First-principles data

At the r2SCAN+U level, Li5Ni2(PO4)3 (P-1) shows a compression modulus of 96 GPa.
At the r²SCAN level, the hexagonal B₄DyHf (101̄2) surface (P6/mmm) shows a surface energy σ of 2.5 J/m2.
According to r2SCAN+U, triclinic FeMgO₈P₂Sr (P1̄) has a ΔHf of -2.8 eV atom⁻¹.
According to r2SCAN+U, orthorhombic LiO₄TiV (Imma) has a mean atomic volume of 10 Å³ per atom.
According to r2SCAN+rVV10, CaAu8Bi3 (R3m) has a density ρ of 14.71 g/cc, a decomposition energy (negative if stable) of 15 meV per atom, a cohesive energy (E_coh) of 3.56 eV atom⁻¹ and a D(EF) of 0.25 per eV per atom.
At the r2SCAN with the gap of HSE06, with independent particles level, double perovskite InO₆Sr₂Ta shows a maximum refractive index over all polarization directions at a wavelength of 633 nm of 2.01.
According to perturbation theory (r2SCAN), IrTe6Br3 (R-3c) has a high-frequency dielectric constant used as input to AMSET of 9.8.
According to r²SCAN, HfTi3N2 (Amm2) has a density ρ of 7.42 g/cc, a decomposition energy (negative if stable) of 29 meV per atom, a cohesive energy (E_coh) of 6.41 eV atom⁻¹ and a D(EF) of 0.45 per eV per atom.